* Ti0.5Ir0.5O2 [P42/mnm], substitutionally disordered alloy: r²SCAN E_f -2.1 eV per atom